First-principles data

Within PET-OMat-S (machine-learned potential), GeSn2N4 (space group P2_1/m) (+2% biaxial strain in the (001) plane) is found to have an energy difference ΔE with respect to the unstrained lattice of 7.368 meV per atom and an avg. in-plane stress (+ = tension) of 3.715 GPa.
Ge3Si3N8 (space group P-6) (+1% biaxial strain in the (0001) plane) was studied in optB88-vdW, where its energy difference ΔE with respect to the unstrained lattice equals 3.384 meV per atom and its avg. in-plane stress (+ = tension) equals 4.498 GPa.
ordered Si0.5Ge0.125Sn0.375 (space group P2) (+1% uniaxial strain along [010]) was studied in PET-MAD-S 1.6 (machine-learned potential), where its energy difference ΔE with respect to the unstrained lattice equals 0.553 meV per atom and its uniaxial normal stress (compression negative) equals 0.689 GPa.
ordered W0.25Mo0.75Te2 (space group Pmm2) (+2% uniaxial strain along [100], other dimensions held) was studied in rev-vdW-DF2 (remark: doubtful), where its energy difference ΔE with respect to the unstrained lattice equals 3.646 meV per atom.
Al5Ga3N8 (space group P-4) (-1.2% biaxial strain in the (100) plane) was studied in PBE+D4, where its energy difference ΔE with respect to the unstrained lattice equals 2.714 meV per atom and its avg. in-plane stress (+ = tension) equals -3.407 GPa.
Within PBEsol+D3(BJ), InGaO3 (space group R-3) (+2% biaxial strain in the (0001) plane) is found to have an energy difference ΔE with respect to the unstrained lattice of 10.33 meV per atom and an avg. in-plane stress (+ = tension) of 7.499 GPa.
Ba2ZrSnO6 (space group P4/mmm) (-2% uniaxial strain along [110]) was studied in MACE-MPA-0 (machine-learned potential), where its energy difference ΔE with respect to the unstrained lattice equals 4.449 meV per atom and its uniaxial normal stress (compression negative) equals -4.882 GPa.
Within r2SCAN+D4, A-type lanthana (+1.5% biaxial strain in the (10-10) plane, other dimensions held) is found to have an energy difference ΔE with respect to the unstrained lattice of 5.209 meV per atom and an avg. in-plane stress (+ = tension) of 3.672 GPa.
ZnFeNiO4 (space group Imma) (+1% biaxial strain in the (100) plane) was studied in CHGNet 0.3.0 (machine-learned potential), where its energy difference ΔE with respect to the unstrained lattice equals 0.992 meV per atom and its avg. in-plane stress (+ = tension) equals 1.519 GPa.
CuAu-ordered copper indium diselenide (-1% biaxial strain in the (001) plane) was studied in rSCAN, where its energy difference ΔE with respect to the unstrained lattice equals 1.186 meV per atom and its avg. in-plane stress (+ = tension) equals -0.689 GPa.
ordered In0.5Ga0.5P (space group Pmn2_1) (+2% uniaxial strain along [100], other dimensions held) was studied in MACE-MPA-0+D3(BJ) (machine-learned potential), where its energy difference ΔE with respect to the unstrained lattice equals 3.484 meV per atom and its uniaxial normal stress (compression negative) equals 2.385 GPa.
Within GFN1-xTB (tight binding), Ga5PAs4 (space group R3m) (+1% biaxial strain in the (0001) plane) is found to have an energy difference ΔE with respect to the unstrained lattice of 1.728 meV per atom and an avg. in-plane stress (+ = tension) of 1.172 GPa.
Within GFN1-xTB (tight binding), InGa5P6 (space group Cm) (+2.4% shear strain between [100] and [001]) is found to have an energy difference ΔE with respect to the unstrained lattice of 1.287 meV per atom and a shear component of the stress tensor of 0.749 GPa.
Within rigid-ion Morse (force field), ordered Sn0.25Ge0.5Si0.25O2 (space group Pm) (-3% uniaxial strain along [010]) is found to have an energy difference ΔE with respect to the unstrained lattice of 10.77 meV per atom and a uniaxial normal stress (compression negative) of -12.07 GPa.
Within PET-OMAD-S (machine-learned potential), Sn (space group Imma) (-3% biaxial strain in the (001) plane) (remark: doubtful) is found to have an energy difference ΔE with respect to the unstrained lattice of 18.77 meV per atom and an avg. in-plane stress (+ = tension) of -3.827 GPa.
MgZn3O4 (space group P3m1) (+1.5% uniaxial strain along [0001]) was studied in PET-OMAD-S (machine-learned potential), where its energy difference ΔE with respect to the unstrained lattice equals 1.170 meV per atom and its uniaxial normal stress (compression negative) equals 2.151 GPa.